First-principles data

A surface Mg atom (bonded to 5 O, and to F of the adsorbate; level with the adsorbate-free surface's top heavy atom; one of 4 alike) beside intact adsorbed SiF4 on clean MgO(100) (adsorbed at an areal density of 0.71/nm²) was studied in HSE06 ΔSCF on r2SCAN+rVV10 geometries (remark: its lab check passed, but had no case like this; its calibration, in a metal, may not carry over), where its core-level Mg 2p3/2 binding energy (from the vacuum level of the adsorbate-free surface, calibrated to one measured line) equals 54.15 eV.